Ba1 Ga2 Se6 Si1 (space group P1, no. 1) by r²SCAN's bands fitted to HSE06's (with spin-orbit coupling) => band gap of the bands used, in HSE06 with spin-orbit coupling 2.96 eV
α-lanthanum sulfide by r²SCAN's bands fitted to HSE06's (with spin-orbit coupling) => band gap of the bands used, in HSE06 with spin-orbit coupling 1.56 eV